r²SCAN predicts that an In atom (neighbours O at 2.10, 2.11, 2.13 and 2.31 Å; H at 1.82 and 2.29 Å; nearest metal In at 3.17 Å; 1.82 Å from the defect) at an O vacancy holding two H (charge 0; as two H on metals; the missing O was bonded to 3 In and 1 Zn; nearest metals In at 2.1 Å, In at 2.1 Å, In at 2.1 Å, In at 3.3 Å and In at 3.8 Å) in amorphous In-Ga-Zn oxide (In:Ga:Zn = 4:1:1) (remark: such values missed their lab check, which had only other elements; a learned potential made the glass; includes a lasting rearrangement of the glass) has a quadrupole coupling C_Q of ¹¹⁵In of -233 MHz and a field-gradient asymmetry η of 0.44.
HSE06 ΔSCF on r2SCAN+rVV10 geometries gives a C atom (in C4H8O; bonded to H, O and C, and to N of the surface) of reacted butanal (inserted into a surface Si-N bond) on amorphous Si3N4 with 4.3 NH2 and 4.3 NH per nm² (coverage 0.86 per nm²) (remark: its lab check passed, but had no case like this; one small patch, and a learned potential made the glass; the surface is metastable, as it has a lower form; other products may be lower) a core-level C 1s binding energy (from the vacuum level of the adsorbate-free surface, calibrated to one measured line) of 291.02 eV.
r2SCAN+rVV10 predicts that the reaction Cl* + H* → HCl(g) (recombinative desorption) at neighbouring atoms of two dimers in one row (Si-Cl and Si-H) on otherwise clean Si(001)-(2×1) with one subsurface C atom directly below the reaction site (cell cross-section 2.36 nm² parallel to the surface) (remark: a bare dimer is flat rather than buckled in some state) has a zero-point correction to the activation barrier of -0.10 eV.
r2SCAN + Landauer transport predicts that Ag-doped Σ5 (210)[001] symmetric tilt grain boundary in fcc Rh (solute in place of Rh, solute density per area 1.24 nm⁻²) (remark: this method missed its lab check on pure metals' clean boundaries; may not be converged) has a specific resistance added to the clean boundary's of 0.043 fΩ m², a specific resistance of 0.352 fΩ m², a mean electron reflection probability of 45.3 % and a Landauer conductance per area of 1.288 ×10¹⁵ S/m².
r²SCAN gives an O atom (bonded to 2 In and 2 Ga at 1.86 to 2.33 Å) in amorphous In-Ga oxide (In:Ga = 1:2) (defect-free, quenched sample 1) (remark: such values missed their lab check; a learned potential made the glass) a quadrupole coupling C_Q of ¹⁷O of 3.07 MHz and a field-gradient asymmetry η of 0.59.
transition-state theory on r2SCAN+rVV10 predicts that the reaction O-H* + HfCp(OMe)3 → O-Hf(C5H5)(OMe)2* + MeOH (HfCp(OMe)3 = (cyclopentadienyl)trimethoxohafnium) at a full inhibitor layer of bis(dimethylamino)dimethylsilane (bound by SiMe2(NMe2)2 + H* → SiC4H12N* + C2H7N; 1.7 per nm²), less one molecule per cell, on amorphous HfO2 with 6.7 OH per nm² (1.19 nm² cell, gas at 10 Pa) (remark: not checked against measurements; one patch of a glass that a learned potential made; with estimated vibrations) has a Arrhenius activation energy of the reaction from the adsorbed state (250 °C) of 0.46 eV, a log10 of the prefactor of the reaction from the adsorbed state in s⁻¹ (250 °C) of 13.1, a log10 of the rate constant of the reaction from the adsorbed state in s⁻¹ (250 °C) of 8.7 and a log10 of the reaction probability per collision (250 °C) of 0.0.
a collision-limit estimate on ωB97M-V//PBE0-D3(BJ) gives the gas-phase reaction Ge(SiH3)Cl3 → GeCl3 + SiH3 (remark: not checked against measurements) a log10 of an upper bound on the high-pressure rate constant in s⁻¹ (200 °C) of -13.9, a log10 of an upper bound on the high-pressure rate constant in s⁻¹ (300 °C) of -8.2 and a log10 of an upper bound on the high-pressure rate constant in s⁻¹ (400 °C) of -4.3.
HSE06-D3//r2SCAN+rVV10 predicts that Si(nPr)Cl3 adsorbed on hydroxylated α-Al2O3(0001), with 15.3 bridging OH per nm² (adsorbed without dissociation, 0.73/nm²) (remark: not checked against measurements) has an adsorption energy (negative if bound) of -0.84 eV.
ωB97M-V//ωB97X-D3(BJ) gives the gas-phase dissociation Ru(allyl)Br(CO)3⁻ (rearranged) → Ru(allyl)Br(CO)2⁻ + CO (remark: not checked against measurements) a dissociation energy at 0 K of 0.50 eV.
transition-state theory on HSE06-D3(BJ)//r2SCAN+rVV10 predicts that the reaction [CHO2]* + Ru(tmm)(CO)3 → [CHO2]Ru(tmm)(CO)2* + CO (Ru(tmm)(CO)3 = tricarbonyl(trimethylenemethane)ruthenium) at a full inhibitor layer of HCOOH (bound by HCOOH + OH* → CHO2* + H2O; 4.1 per nm²), less one molecule per cell, on amorphous SiO2 with 4.1 OH per nm² (1.45 nm² cell, gas at 10 Pa) (remark: not checked against measurements; an unconfirmed saddle; one patch of a glass that a learned potential made; the slab has a lower form; with estimated vibrations) has a log10 of the net rate per site in s⁻¹, ignoring competing reactions (150 °C) of -16.2, a log10 of the net rate per site in s⁻¹, ignoring competing reactions (250 °C) of -13.4 and a log10 of the net rate per site in s⁻¹, ignoring competing reactions (350 °C) of -11.5.
r2SCAN+rVV10 on r2SCAN geometries predicts that interstitial Y in organosilicate glass (SiCOH) with a CH3/Si ratio of 2/3 (total charge +1, EF halfway between the band edges, sample mean over cells with the metal at each cell's lowest-energy site) (remark: not checked against measurements; the glass is a bond-switching model) has a solution energy (against bulk Y) of -0.87 eV and a solution energy (against a free Y atom) of -5.20 eV.
HSE06 on r2SCAN geometries predicts that an O atom (bonded to 1 In and 3 Ga; 3.40 Å from the defect) at interstitial H (charge -1; as H on metal; nearest metals Ga at 1.7 Å, In at 2.0 Å, Ga at 3.1 Å, Ga at 3.2 Å and Ga at 3.2 Å) in amorphous oxide of In and Ga in the atomic ratio 1:5 (remark: such values missed their lab check; a learned potential made the glass; usually not the lowest form at this charge; includes a lasting rearrangement of the glass) has a quadrupole coupling C_Q of ¹⁷O of -2.13 MHz.
ωB97M-V/C-PCM//B3LYP-D4 predicts that the wet-etch step in which HF in water breaks the Si-O bond of the SiO2 cluster model Si(OH)F2-OSi(OH)3 (plus 3 explicit H2O, etchant conc. 1 M, proceeding associatively) (remark: this method missed its lab check) has a Gibbs energy of the reactant complex relative to the separated reactants (25 °C) of 11.8 kJ/mol, a Gibbs energy of the first transition state relative to the separated reactants (Si-F forms, 25 °C) of 34.8 kJ/mol, a Gibbs energy of the first intermediate relative to the separated reactants (adduct, 25 °C) of 18.0 kJ/mol, a Gibbs energy of the second transition state relative to the separated reactants (H transfer, 25 °C) of 31.6 kJ/mol, a Gibbs energy of the second intermediate relative to the separated reactants (adduct, 25 °C) of 26.2 kJ/mol and a Gibbs energy of the product complex relative to the separated reactants (25 °C) of 28.8 kJ/mol.
LAK on r2SCAN geometries gives a Zn atom (bonded to 4 O; 2.80 Å from the defect) at interstitial H (charge +1; as a hydroxyl; nearest metals Zn at 2.4 Å, In at 2.6 Å, Zn at 2.6 Å, Zn at 2.8 Å and In at 2.9 Å) in reduced-density amorphous InGaZnO4 (ρ = 5.24 g cm⁻³) (remark: such values missed their lab check; a learned potential made the glass) a quadrupole coupling C_Q of ⁶⁷Zn of -22.5 MHz.
PBEsol predicts that As-site C in aluminum arsenide (in the q = -1 charge state) has a distance from C to Al (the 4 nearest Al) of 2.02 Å and a stretching force constant between C and Al (the 4 nearest Al) of 6.7 eV/Å².
ωB97M-V/SMD//B3LYP-D4 predicts that Ge–H bond scission by HF2⁻(aq) in the Ge(GeH3)3-H cluster model of germanium (reactants plus 3 explicit H2O, etchant conc. 1 M, direct non-adduct route) (remark: this method missed its lab check; the change with temperature is unreliable; ωB97M-V's barriers for Ge and SiGe are far above those from measured etch rates) has a Gibbs energy barrier at 80 °C (largest rise from the reactants or any minimum reached first) of 144.8 kJ/mol and a log10 of the Eyring rate per bond in s⁻¹ (80 °C, 1 mol/L of etchant) of -8.5.
scalar-relativistic r2SCAN predicts that an isolated pair of neutral Ru and Cs atoms (lowest electronic state found, the interaction energy over the bare nuclei's repulsion) (remark: not checked against measurements) has a screening function (0.8 Å apart) of 0.0153, a screening function (0.9 Å apart) of 0.0109, a screening function (1 Å apart) of 0.00781, a screening function (1.1 Å apart) of 0.00549, a screening function (1.2 Å apart) of 0.00385 and a screening function (1.3 Å apart) of 0.00269.
transition-state theory with Eckart tunneling on PBE0-D3(BJ)//ωB97X-D3(BJ) gives the gas-phase protolysis MoF6 + CH3OH → Mo(CH3O)F5 + HF (remark: the same calculation in ωB97M-V missed its lab check on rates) a log10 of the rate constant in cm³ molecule⁻¹ s⁻¹ (100 °C, high-pressure limit) of -20.5, a log10 of the rate constant in cm³ molecule⁻¹ s⁻¹ (200 °C, high-pressure limit) of -19.1, a log10 of the rate constant in cm³ molecule⁻¹ s⁻¹ (300 °C, high-pressure limit) of -18.2 and a log10 of the rate constant in cm³ molecule⁻¹ s⁻¹ (400 °C, high-pressure limit) of -17.6.
r2SCAN molecular dynamics gives the recoil ejection of Br from the surface of H/Si(111) (initially one H atop each surface Si) with 0.9 × 10¹⁴ cm⁻² of the H replaced by Br (single trajectory, topmost Br bonded to 1 surface Si atom and given 4.775 eV of kinetic energy along the outward normal, 1.15 nm² supercell, T = 0 K) a rise of the Br (at 16.19 fs) of 0.53 Å, a rise of the Br (at 33.79 fs) of 1.03 Å, a rise of the Br (at 55.79 fs) of 1.54 Å, a rise of the Br (at 82.19 fs) of 2.02 Å and a rise of the Br (at 115.19 fs) of 2.50 Å.
PBEsol ΔSCF on r2SCAN+rVV10 geometries predicts that an S atom (in CH3S; bonded to C, and to 3 W of the surface) of reacted MeSH (split into CH3S (on W) and H (on W)) on adsorbate-free W (110) facet (coverage = 0.88/nm2) (remark: its lab check passed, but had no case like this; other products may be lower) has a core-level S 2p3/2 binding energy (from the Fermi level, calibrated to one measured line) of 163.13 eV.
CCSD(T)//PBE0-D3(BJ) gives the gas-phase reaction AlMeCl2 + HF → AlFCl2 + CH4 a reaction enthalpy at 298 K of -165.9 kJ/mol.
r2SCAN+rVV10 predicts that a full inhibitor layer of benzaldehyde (bound by benzaldehyde → C7H5O* + ½ H2) on bare Mo(110) (1.54 nm² cell, 2.0 molecules per nm²) (remark: this method missed its lab check on layers' densities and losses) has a mean reaction energy per molecule of -3.91 eV and a reaction energy of putting back the most weakly held molecule of -4.03 eV.
transition-state theory on r2SCAN+rVV10 gives one triplet O2 molecule in SiO2 (amorphous, Si:OH = 6:1, model formula Si36O75H6) (bottleneck of the migration path in one cell (ring of 7 Si, 7 O), centred 2.12 Å from the nearest unperturbed host atom, with a shortest contact of 2.20 Å between O and H) (remark: not checked against measurements; the glass is a bond-switching model; the search can miss sites where the gas takes an electron or reacts; uncertain by an order of magnitude or more; a real film may be far more permeable) a log10 of the permeability in mol/(m s Pa) (that cell's, dilute gas, 25 °C) of -32.7, a log10 of the permeability in mol/(m s Pa) (that cell's, dilute gas, 200 °C) of -26.3 and a log10 of the permeability in mol/(m s Pa) (that cell's, dilute gas, 400 °C) of -23.0.
HSE06 on r2SCAN geometries gives an In atom (bonded to 5 O at 2.07 to 2.39 Å) in amorphous In-Zn oxide (In:Zn = 1:3) (defect-free, quenched sample 2) (remark: such values missed their lab check, which had only other elements; a learned potential made the glass) a quadrupole coupling C_Q of ¹¹⁵In of 320 MHz.